{"compound": "bare TiN(100)", "system": "tricarbonyl(1,3-cyclohexadiene)ruthenium adsorbed on a full inhibitor layer of 3-hexyne (bound by hexyne → C6H9* + ½ H2; 2.8 per nm²), 1.78 nm² cell", "method": "r2SCAN+rVV10", "shortest distance from the molecule's O to the surface's Ti [Å]": 2.51, "height of the precursor's Ru above the undisturbed layer's top heavy atom [Å]": 0.5, "net Bader charge of the adsorbed molecule [e]": -0.05}